crystal  space group  method  mean Bader charge (N) [e]  mean Bader charge (H) [e]  mean Bader charge (Au) [e]  mean Bader charge (C) [e]  mean Bader charge (Cl) [e]
C₁₁H₉AuCl₃N  P1̄  r2SCAN+rVV10  -1.25  0.09  0.89  0.07  -0.42